Simulation summary

orthorhombic hafnium gallium carbide Hf3GaC (space group Cmcm); PET-OMat-S (machine-learned potential); K_0 146 GPa
monoclinic mercury zinc sulfide HgZn2S3 (space group P21); Stillinger-Weber (force field); K_0 79 GPa
monoclinic tantalum tin oxide Ta2SnO6 (space group C2/m); MACE-MPA-0 (machine-learned potential); K_0 106 GPa
Ir6Al2B (space group Fm-3m); DFT (PBEsol); K_0 294 GPa
tetragonal intermetallic PdCoIn4 (space group P4/mmm); HSE06 hybrid DFT; K_0 92 GPa
orthorhombic intermetallic Ta2Ru (space group Fmmm); MACE-MPA-0 (machine-learned potential); K_0 274 GPa
Ti6Bi2N (space group P-3m1); DFT (PBEsol); K_0 123 GPa
tetragonal intermetallic YAu2Al2 (space group I4/mmm); MACE-MPA-0 (machine-learned potential); K_0 97 GPa
tetragonal intermetallic V2Pd5Au (space group I4/mmm); SevenNet-0 (machine-learned potential) (remark: not the ground state); K_0 163 GPa
orthorhombic intermetallic FeNiMn12Pd2 (space group Amm2); MACE-MPA-0 (machine-learned potential); K_0 119 GPa
HfZr3Nb (space group P-1); DFT (PBEsol); K_0 106 GPa
cubic intermetallic AgInSn (space group F-43m); PET-MAD-S 1.6 (machine-learned potential); K_0 60 GPa